[DFT (PBEsol)] Re at the Σ5 symmetric tilt grain boundary on the (310) plane with [001] tilt axis in fcc Cu, one solute atom per 0.81 nm² (remark: only its sign in r2SCAN was checked against measurements): Rice-Wang change in the work of separation per solute atom (negative if embrittling) (solute at its most stable site on either fracture surface) = 0.10 eV